We ran DFT (PBEsol) on ordered SrNiSi2.5Ge0.5 [Amm2, orthorhombic] and found that its V/N is 17.0 A^3/atom.